crystal	case	theory	lattice thermal conductivity along the a axis [W m⁻¹ K⁻¹]	κL along b [W m⁻¹ K⁻¹]	lattice thermal conductivity κl in the c direction [W m⁻¹ K⁻¹]
CdI2-type hafnium diselenide	temperature: 300 K	r2SCAN+rVV10	12	12	2.2